## wurtzite GaN [P6₃mc, #186], Fe-for-Ga substitution neighboring the H interstitial, charge +1, spin 5/2, about C3v symmetry, nucleus: Fe with 4 N at 1.91 to 2.21 Å, 1 H at 2.04 Å and 3 Ga at 2.65 Å, part of the defect and with the most spin
r²SCAN on HSE06 geometries results
remark: transition-metal guests' couplings missed their lab check; the orbital term is left out, and may be large
isotropic ⁵⁷Fe hyperfine coupling a: -2.14 MHz
axial ⁵⁷Fe hyperfine coupling b (A∥ = a + 2b): -0.39 MHz

## InGaZnO₄ (amorphous), Ga atom (bonded to 5 O at 1.91 to 2.01 Å), quenched structure 6, no defects
HSE06 on r²SCAN geometries results
remark: such values missed their lab check; a learned potential made the glass
quadrupole coupling C_Q of ⁷¹Ga: 23.1 MHz

## subsurface interstitial O under the Al-terminated θ-CuAl2(001) surface, the most weakly bound atom of an adsorbed layer of 5.5 O atoms/nm² (4 per cell), with the others left on the surface, most stable site 2.15 to 4.3 Å deep
r²SCAN+rVV10 on rescaled rev-vdW-DF2 geometries results
remark: the same calculation in rev-vdW-DF2 missed its lab check on pure metals
energy relative to O on the surface: 1.17 eV

## wurtzite AlN with In on 8.33% of the cation sites, with the dopants filling whole columns along c, stress-free, Al44In4N48 cell, single domain
r²SCAN+rVV10 results
remark: not checked against measurements
piezoelectric constant e33: 1.44 C/m²
piezoelectric constant e31: -0.60 C/m²
piezoelectric constant e15: -0.34 C/m²
piezoelectric constant e31,f of a clamped film: -1.00 C/m²

## Ti(NH₂)Cl₃* → TiCl₃* + NH₂* on N/Ti-terminated TiN(100)
r²SCAN+rVV10//rev-vdW-DF2 results
remark: the same calculation in rev-vdW-DF2 missed its lab check
activation barrier from the adsorbed reactant: 1.89 eV

## an isolated pair of neutral Si and Zr atoms, lowest electronic state found, relative to the separate atoms
scalar-relativistic LDA results
remark: not checked against measurements
interaction energy (1.1 Å apart): 68.45 eV
interaction energy (1.2 Å apart): 43.51 eV
interaction energy (1.3 Å apart): 27.04 eV
interaction energy (1.4 Å apart): 16.35 eV
interaction energy (1.5 Å apart): 9.305 eV
interaction energy (1.6 Å apart): 4.734 eV

## amorphous phase of Ta₂O₅, one H2 molecule, at the migration bottleneck of one glass model, inside a ring with 8 Ta and 8 O members, centred 1.5 Å from the nearest atom before gas insertion, tightest contact 1.86 Å from guest H to host O
rev-vdW-DF2 on r²SCAN+rVV10 geometries results
remark: not checked against measurements; a learned potential made the glass; bonds of the glass change; a lower path may be missing; the top is approximate, as no saddle converged
barrier to permeation (highest point of the easiest path through the glass, relative to the free gas): 1.22 eV
barrier to diffusion (highest point of the easiest path through the glass, relative to the lowest site): 1.28 eV

## CaSi₂ [R3̄m, #166], 0.2 at.% Ca-rich
RPBE + dilute-defect thermodynamics results
remark: the same calculation in r2SCAN missed its lab check on diffusion in compounds
effective activation energy at 300 °C of diffusion by the Ca vacancy, formation plus migration (in the basal plane): 3.47 eV
effective activation energy at 300 °C of diffusion by the Si vacancy, formation plus migration (in the basal plane): 0.29 eV
effective activation energy at 300 °C of diffusion by the divacancy, formation plus migration (in the basal plane): 3.05 eV
effective activation energy at 300 °C of diffusion by the Ca interstitial, formation plus migration (in the basal plane): 2.71 eV
effective activation energy at 300 °C of diffusion by the Si interstitial, formation plus migration (in the basal plane): 2.94 eV